DFT (PBEsol) run on B4ScV (P6/mmm) finished: V/N = 9 Å3/atom
SevenNet-l3i5 (machine-learned potential) run on SnCSi (Imm2) (remark: without LO-TO splitting) finished: highest optical phonon frequency at Γ = 607 cm-1
DFT (PBEsol) run on BaCdGe (P63/mmc) finished: enthalpy of formation = -0.5 eV atom⁻¹
DFT (PBEsol) run on InGaB2N4 (I-42m), -0.8% uniaxial strain along [001] finished: ΔE vs. the undeformed cell = 0.668 meV atom⁻¹, applied uniaxial stress (σ > 0 for tension) = -2.696 GPa
DFT (PBEsol) run on Ni3Rh2 (Immm), -1.5% biaxial strain in the (100) plane, other dimensions held (remark: doubtful: two programs disagree under PBEsol) finished: net magnetic moment μ = 0.0 μB/atom
DFT (PBEsol) run on Cs2Sn2Cl5I (Amm2), +2% biaxial strain in the (001) plane finished: ΔE vs. the undeformed cell = 4.609 meV atom⁻¹, avg. in-plane stress (+ = tension) = 0.982 GPa
B3PW91 run on MgPbP2O8 (C2/m), on the lattice of MgSnP2O8 finished: theoretical smallest valence-to-conduction band gap at the same k-point = 3.208 eV
r2SCAN meta-GGA run on AlAsInP (P3m1), +3% shear strain between [1-100] and [0001] finished: static dielectric constant = 11
HSE06 hybrid DFT run on Hf2MoPt (Fm-3m) finished: average DOS within approximately ±0.2 eV of the Fermi level = 0.221 states/eV per atom, mean magnitude of the group velocity on the Fermi surface = 5.097 10⁵ m/s
DFT-LDA run on F6GeScTl (P312) finished: enthalpy of formation = -2.9 eV atom⁻¹
rMS-RPBEl run on CsI6Pb2Rb (Pmn21) finished: theoretical energy band gap = 2.8 eV
MS1 run on Cu2SbSn (R3m) finished: average DOS within approximately ±0.2 eV of the Fermi level = 0.407 states/eV per atom, mean magnitude of the group velocity on the Fermi surface = 9.628 10⁵ m/s
DFT (PBEsol) run on Ta7Pt (I4/mmm), -0.5% uniaxial strain along [100] finished: wavenumber of the lowest-lying optical phonon at the Brillouin zone centre (negative if imaginary) = 104.5 cm-1
r2SCAN meta-GGA run on EuGe2-type barium silicide finished: Debye temperature (elastic) = 349.3 K [experimental value: BaSi2 (Pnma): Debye temperature 260 K]
HSE03 run on ScTiRh (P-62m) finished: V/N = 18 Å3/atom
DFT (PBEsol) run on InNi3Sn2 (P6/mmm), -3% biaxial strain in the (0001) plane (remark: without LO-TO splitting) finished: highest optical phonon frequency at Γ = 289 cm-1
DFT (PBEsol) run on Ag2CdSiSSe3 (Cm) finished: V/N = 24 Å3/atom
BEEF-vdW run on Ba2AgCu (R3m), -3% biaxial strain in the (11-20) plane, other dimensions held finished: average DOS within approximately ±0.2 eV of the Fermi level = 0.734 states/eV per atom, mean magnitude of the group velocity on the Fermi surface = 3.479 10⁵ m/s, ΔE vs. the undeformed cell = 8.602 meV atom⁻¹, avg. in-plane stress (+ = tension) = -1.171 GPa
HSE06 hybrid DFT run on Hf2MoN2V (Pm) finished: theoretical energy band gap = 0.0 eV
DFT-LDA run on anti-ReO3-type trisodium nitride finished: wavenumber of the lowest-lying optical phonon at the Brillouin zone centre (negative if imaginary) = 100.4 cm-1
r2SCAN+D3(BJ)-ATM run on MgCd2WO6 (R3), at 10 GPa finished: theoretical energy band gap = 3.2 eV
r2SCAN meta-GGA run on Ba2TiNbO6 (Fm-3m), at 4 GPa finished: V/N = 13 Å3/atom
HSE06 hybrid DFT run on I-copper tungsten sulfide finished: theoretical smallest valence-to-conduction band gap at the same k-point = 2.685 eV
PET-OMat-S (machine-learned potential) run on Ga3AlP4 (P-4m2) finished: V/N = 21 Å3/atom